Simulation summary

Task: estimate the DFT (r2SCAN) result for the yttrium lutetium oxide YLu3O6 (Cm, no. 8).
Answer: mean distance from Y to its 7 nearest neighbours 2.351 Å and mean distance from Lu to its 7 nearest neighbours 2.329 Å